{"formula": "Ba2SrIn2O6", "sg": "I4/mmm", "case": "(001) surface, ending in O over Ba, from the bulk band edges", "xc": "r2SCAN meta-GGA", "ionization potential [eV]": 4.17}
{"formula": "WO3", "sg": "R-3c", "case": "(11-26) surface, ending in half a plane of O over half a plane of W, half a plane of O and O, from the bulk band edges", "xc": "r2SCAN meta-GGA", "ionization potential [eV]": 8.42}
{"formula": "CuAlO(AsO4)", "sg": "P21/c", "case": "(10-2) surface, ending in O over O, from the bulk band edges", "xc": "HSE06 hybrid DFT", "ionization potential [eV]": 8.61}
{"formula": "tetragonal calcium carbide(310) surface", "sg": "I4/mmm", "case": "terminated by a half layer of CaC2, with CaC2 beneath, from the bulk band edges", "xc": "r2SCAN meta-GGA", "ionization potential [eV]": 5.36}
{"formula": "cubic CaSnF6(110) surface", "sg": "Fm-3m", "case": "terminated by 2 F, with CaSnF2 beneath, from the bulk band edges", "xc": "r2SCAN meta-GGA", "ionization potential [eV]": 10.43}
{"formula": "monoclinic MgGa2V3O8(100) surface", "sg": "C2/m", "case": "V2O4-terminated, with Ga beneath, from the bulk band edges", "xc": "HSE06 hybrid DFT", "ionization potential [eV]": 5.12}
{"formula": "monoclinic ammonium metaarsenite(100) surface", "sg": "P2_1/c", "case": "H-terminated, with NH2O beneath, from the bulk band edges", "xc": "HSE06 hybrid DFT", "ionization potential [eV]": 5.73}
{"formula": "GeSi3", "sg": "P-4m2", "case": "(101) surface, ending in GeSi over 2 Si, from the bulk band edges", "xc": "r2SCAN meta-GGA", "ionization potential [eV]": 5.21}
{"formula": "triclinic FeNbF6(-111) surface", "sg": "P-1", "case": "F-terminated, with 2 F beneath, from the bulk band edges", "xc": "r2SCAN+U", "ionization potential [eV]": 5.17}
{"formula": "rhombohedral ZnCr2SnO6(01-15) surface", "sg": "R3", "case": "O-terminated, with Zn beneath, from the bulk band edges", "xc": "r2SCAN+U", "ionization potential [eV]": 6.11}
{"formula": "monoclinic SrAg2SiSe2S2(10-1) surface", "sg": "C2", "case": "Se-terminated, with S beneath, from the bulk band edges", "xc": "r2SCAN meta-GGA", "ionization potential [eV]": 4.87}
{"formula": "orthorhombic RuSbAs(011) surface", "sg": "Pmn2_1", "case": "Sb-terminated, with Sb and Ru beneath, from the bulk band edges", "xc": "HSE06 hybrid DFT", "ionization potential [eV]": 4.92}
{"formula": "orthorhombic Y3SbO7(110) surface", "sg": "Cmcm", "case": "terminated by a half layer of O, with 2 O and Y beneath, from the bulk band edges", "xc": "HSE06 hybrid DFT", "ionization potential [eV]": 6.96}
{"formula": "α-NaFeO2-type KBiSe2(10-11) surface", "case": "terminated by a half layer of Bi, with Se beneath, from the bulk band edges", "xc": "r2SCAN+rVV10", "ionization potential [eV]": 4.71}
{"formula": "ZnSO4", "sg": "Pnma", "case": "(100) surface, ending in half a plane of Zn over 3 O, from the bulk band edges", "xc": "r2SCAN meta-GGA", "ionization potential [eV]": 7.49}
{"formula": "tetragonal Ca4As2S(101) surface", "sg": "I-42d", "case": "terminated by a half layer of As, with CaS beneath, from the bulk band edges", "xc": "r2SCAN meta-GGA", "ionization potential [eV]": 4.05}
{"formula": "hexagonal ordered W0.75Mo0.25Se2(0001) surface", "sg": "P-6m2", "case": "Se-terminated, with W, Se, Se and Mo beneath, from the bulk band edges", "xc": "HSE06 hybrid DFT", "ionization potential [eV]": 5.21}
{"formula": "tetragonal Nb2Rh2GaSb(101) surface", "sg": "I-42d", "case": "terminated by a half layer of Rh, with NbSb, Rh and NbGa beneath, from the bulk band edges", "xc": "HSE06 hybrid DFT", "ionization potential [eV]": 4.52}
{"formula": "monoclinic Ag4P2S7(110) surface", "sg": "C2/c", "case": "S-terminated, with Ag and 2 S beneath, from the bulk band edges", "xc": "r2SCAN meta-GGA", "ionization potential [eV]": 6.01}
{"formula": "GeO2", "sg": "Pna21", "case": "(010) surface, ending in O over Ge, O and O, from the bulk band edges", "xc": "r2SCAN meta-GGA", "ionization potential [eV]": 10.16}
{"formula": "orthorhombic InP4N7(010) surface", "sg": "Pmn2_1", "case": "terminated by In (out of InP2), with 2 N, 2 P (out of InP2) and 3 N beneath, from the bulk band edges", "xc": "r2SCAN meta-GGA", "ionization potential [eV]": 5.40}
{"formula": "downeyite (selenium dioxide)", "case": "(110)-oriented surface, terminated by a half layer of O, with a half layer of Se, a half layer of O, a half layer of Se, 2 O, a half layer of O and Se beneath, from the bulk band edges", "xc": "r2SCAN+rVV10", "ionization potential [eV]": 8.50}
{"formula": "rhombohedral HgP2(0001) surface", "sg": "R3m", "case": "Hg-terminated, with P beneath, from the bulk band edges", "xc": "r2SCAN+rVV10", "ionization potential [eV]": 5.28}
{"formula": "orthorhombic Sr2ZrO4(111) surface", "sg": "Pbam", "case": "terminated by 2 O, with SrO beneath, from the bulk band edges", "xc": "r2SCAN meta-GGA", "ionization potential [eV]": 4.57}